Computed values

Ag₂PdO₂(110) [C2/m], 8.5 Å film by r2SCAN+rVV10 → conduction band minimum below the vacuum level 5.25 eV
MnRh₂Al₃ [P4/mmm] by r2SCAN meta-GGA (remark: doubtful) → min. optical phonon freq. at Γ (imag. as negative) 118.1 1/cm
CrPt₅(010) [Cmmm], 17.5 Å film by MS-PBEl → E_vac − EF 5.33 eV
Ta₃W₃Mo₂ [Amm2], Ti_Ta center (next to 2 Mo, 2 Ta and 4 W), 1 in 12 by r2SCAN+SOC → average DOS within approximately ±0.4 eV of the Fermi level 0.633 states/eV per atom
La₁₀ZnAgPb₆ [P-31m] by r2SCAN meta-GGA → density 7.949 g/cc, average nearest-neighbor distance 3.284 Å, unit-cell edge length a 9.833 Å, c 6.999 Å, Zn–neighbour distance averaged over the 8 closest atoms 3.238 Å, Ag–neighbour distance averaged over the 8 closest atoms 3.257 Å
Ruddlesden-Popper Ba₂SnO₄ [I4/mmm], Li_Sn center, 1 in 5 by DFT-LDA → net spin magnetisation per cell 3 Bohr magnetons, highest spin moment of any atom 0.441 Bohr magnetons
ZnGeH₆ [R-3], Sb_Zn center, 1 in 4 by HSE12s → average DOS within approximately ±0.4 eV of the Fermi level 0.085 states/eV per atom
VSnO₂ [R-3m] by PBEsol+DMFT → largest local d moment surviving at long times in the paramagnet 1.976 Bohr magnetons, largest instantaneous d-shell magnetic moment 2.192 Bohr magnetons
Ni3In2Se2 [R-3m], Al substituting for Ni, 1 in 12 by r2SCAN meta-GGA → unit-cell edge length a 5.455 Å, c 14.31 Å, average distance from the dopant site to its 2 nearest neighbors 2.410 Å, change in cell volume per atom 1.941 %
YIr2O6 [P-31m], (11-20) surface, 5.2 Å film by MS-B86bl (remark: not the ground state; doubtful: it includes the strain energy of another functional's geometry) → surface energy γ 1.18 J m-2
Mn3Rh, (111) film, about 8 Å thick, with Ir for the outermost Mn by BLYP → E_vac − EF 4.70 eV
PdRh₃Ni₄As₂P₂ [I4mm] by PET-OMat-S (machine-learned potential) → K0 194 GPa